Simulation summary

YMo2Si2C (P4/mmm) by DFT-PBEsol (remark: without LO-TO splitting) → maximum zone-center phonon frequency (no LO-TO splitting) 573 1/cm
Mg2Sb2Se3SI2 (Cm) by DFT-PBEsol → Voigt–Reuss–Hill shear modulus 22.16 GPa, Hill-averaged Young's modulus 55.19 GPa, largest normal-mode wavenumber at the simulation cell's Brillouin-zone center 307.1 1/cm, alloy formation enthalpy from the C2/m parent compounds MgSbSe2I and MgSbS2I -1.981 meV/atom, Poisson's ratio (Voigt–Reuss–Hill average) 0.245, longitudinal sound velocity vl (polycrystalline) 3.562 km s⁻¹
In4NPAs2 (P3m1), -1.5% isotropic strain within the (10-10) plane by DFT (r2SCAN) (remark: without LO-TO splitting) → maximum zone-center phonon frequency (no LO-TO splitting) 512 1/cm
LiZrRhGe (F-43m) by DFT-PBEsol (remark: without LO-TO splitting) → maximum zone-center phonon frequency (no LO-TO splitting) 406 1/cm
Ag3PtCu2Al2 (Fmmm) by DFT (r2SCAN) → atomic volume 14.7 Å³ per atom
ScRuGa5 (P4/mmm) by DFT (r2SCAN) → crystallographic density Dx 6.963 g/cc, average nearest-neighbor distance ⟨dNN⟩ 2.613 Å, unit-cell parameter a 4.206 Å, c-axis length 6.668 Å, ⟨dNN⟩ (Ru site, 8-fold coordination) 2.503 Å
Lu2MnCo2 (Immm) by DFT (r2SCAN) → magnetic moment per atom 0.94 μ_B/atom
BaSbAs (Amm2) by hybrid DFT (HSE06) → atomic volume 32.6 Å³ per atom
Mn2Fe3 (Fmmm), 12 GPa by HSE12s (remark: doubtful: it relaxed to a cell whose proportions differ from the given one's by over 8%) → calculated band gap 0.00 eV
MgCdH2O2F2 (Pm) by r²SCAN+D3(BJ)-ATM (remark: doubtful) → hole effective mass (harmonic mean over directions) 1.931 m_0
BaSnTe2 (P4/mmm) by DFT (r2SCAN) (remark: doubtful: the cell and its end members may not have kept one structure) → alloy formation enthalpy from the Fm-3m parent compounds SnTe and BaTe 101.3 meV/atom
Bi2In2S5O (P1) by DD-PBE0 → calculated band gap 1.84 eV